Calculated properties

Calculations on Na substituting for Ag (site 2 of 2) in Ag2GeMgSe4 (I-4) (1-in-8 replacement) with r2SCAN+rVV10 yield a calculated widest gap near the Fermi level of 1.127 eV and a calculated gap between filled and empty levels of 1.127 eV.

Calculations on Sb2Se5Sn (P1) with HSE06+D3 yield a lattice constant a of 6.742 Å, a lattice constant b of 6.916 Å, a lattice constant c of 7.176 Å, a density of 4.521 g/cm³, a mean distance to the nearest neighbour of 2.552 Å and a mean distance from Se to its 2 nearest neighbours of 2.572 Å.

With vdW-DF-cx, we obtain for Ge2Ni4Si2Ti3 (Immm) (remark: doubtful: it includes the strain energy of another functional's geometry) a formation energy of -0.74 eV per atom.

With DFT (PBEsol), we obtain for a neutral vacancy on the In sublattice in AgCu3In (P-1) (cell size N_atoms = 30) a density of states within about 0.4 eV of the Fermi level of 0.323 states/eV per atom.

Calculations on C2InSc4Sn (11-20) (P-6m2) (6.6 Å thick film) with AM05 yield a work function of 2.37 eV.

Calculations on Cd3S2Se (10-10) (P63mc) (10.9 Å thick film) with HSE12s yield an ionization potential of 6.36 eV.

Calculations on GaPdSc (P-6m2) with HSE06 hybrid DFT yield a density of states within about 0.2 eV of the Fermi level of 0.425 states/eV per atom and a mean Fermi velocity of 5.865 10⁵ m/s.

Calculations on Ta2V (P4/mmm) with DFT (PBEsol) yield a volume of 16.2 Å³ per atom.